DFT results

1. ordered Ta0.25Nb0.75Al3 in Pmmm, point defect Ge_Al (site 6 of 6), 4.17% Ge doping: PBE density of states N(E) averaged over approximately E_F ± 0.4 eV 0.187 states/eV per atom
2. WTiN2 in P-3m1, neutral point defect V_W, 36-atom host supercell: PBE density of states N(E) averaged over approximately E_F ± 0.4 eV 0.365 states/eV per atom
3. CaRhO3 in Cmcm, N substituting for O (4-fold site), 16.7% N: SCAN (remark: doubtful: the run may have ended in a false, metastable or unconverged electronic or spin state) density of states N(E) averaged over approximately E_F ± 0.4 eV 0.338 states/eV per atom, total spin magnetic moment of the cell 0.000 μB, max. atomic spin moment m_s 0.000 μB
4. CsOs2O6 in Fd-3m: rev-vdW-DF2 (remark: doubtful: the average over energy may be far from the value at the Fermi level itself, and can even change the other way) density of states N(E) averaged over approximately E_F ± 0.4 eV 0.607 states/eV per atom
5. TiMoSe4 in P-6m2, point defect Al_Mo, site fraction 1/4: r2SCAN+D3(BJ) density of states N(E) averaged over approximately E_F ± 0.4 eV 0.510 states/eV per atom
6. Hf2NP in R-3m: LDA density of states N(E) averaged over approximately E_F ± 0.4 eV 0.267 states/eV per atom
7. AuInGe2N4 in I-4: PBE+D3(BJ) density of states N(E) averaged over approximately E_F ± 0.4 eV 0.060 states/eV per atom
8. Ta2VC3 in C2/m: rev-vdW-DF2 density of states N(E) averaged over approximately E_F ± 0.4 eV 0.450 states/eV per atom
9. ZrTi2N3 in P-3m1, point defect Hf_Zr, site fraction 1/4: PW91 density of states N(E) averaged over approximately E_F ± 0.4 eV 0.370 states/eV per atom
10. Ir5CoAl6 in Cmmm, neutral point defect Al_Ir (site 3 of 3), 36-atom host supercell: r2SCAN density of states N(E) averaged over approximately E_F ± 0.4 eV 0.230 states/eV per atom, DOS spin polarization near E_F 28.83 %, total spin magnetic moment of the cell 2.79 μB, max. atomic spin moment m_s 1.222 μB
11. TiMoS4 in R3m, point defect As_S (site 2 of 4), site fraction 1/16: LDA density of states N(E) averaged over approximately E_F ± 0.4 eV 0.337 states/eV per atom
12. ordered Ni2Ge0.5Si0.5 in Pmn21, point defect Bi_Si, site fraction 1/4: rev-vdW-DF2 density of states N(E) averaged over approximately E_F ± 0.4 eV 0.495 states/eV per atom
13. Ta3Nb4VN8 in Cm, neutral vanadium on the Nb site (site 4 of 4), 32-atom host supercell: PBE density of states N(E) averaged over approximately E_F ± 0.4 eV 0.130 states/eV per atom
14. ε-ZrH2 in I4/mmm, O substituting for H, 1 in 32: LDA density of states N(E) averaged over approximately E_F ± 0.4 eV 0.295 states/eV per atom
15. SrPd2Ge2 in I4/mmm: r2SCAN density of states N(E) averaged over approximately E_F ± 0.4 eV 0.507 states/eV per atom
16. MoReS2Te2 in Imm2: r2SCAN+SOC density of states N(E) averaged over approximately E_F ± 0.4 eV 0.382 states/eV per atom
17. MgMnMo2N4 in P-3m1: r2SCAN density of states N(E) averaged over approximately E_F ± 0.4 eV 0.113 states/eV per atom, DOS spin polarization near E_F -35.54 %, max. atomic spin moment m_s 4.040 μB
18. ScTaGe2Te2 in P4mm: PBEsol density of states N(E) averaged over approximately E_F ± 0.4 eV 0.312 states/eV per atom
19. Hf3SSe4Te in P3m1, point defect Sb_Te, site fraction 1/4: PBE+D3(BJ) density of states N(E) averaged over approximately E_F ± 0.4 eV 0.199 states/eV per atom
20. hexagonal WC in P-6m2: SCAN density of states N(E) averaged over approximately E_F ± 0.4 eV 0.144 states/eV per atom
21. TaNb2N3 in P-6m2, neutral point defect Nb_Ta, 24-atom host supercell: r2SCAN density of states N(E) averaged over approximately E_F ± 0.4 eV 0.086 states/eV per atom
22. Mn3IrN in Pm-3m: LDA (remark: doubtful) density of states N(E) averaged over approximately E_F ± 0.4 eV 1.255 states/eV per atom
23. B2 MgSc in Pm-3m, point defect Cu_Mg, site fraction 1/16: PBEsol density of states N(E) averaged over approximately E_F ± 0.4 eV 1.099 states/eV per atom
24. fluorite-type AuIn2, point defect Cd_In, site fraction 1/16: PBEsol (remark: doubtful) density of states N(E) averaged over approximately E_F ± 0.4 eV 0.323 states/eV per atom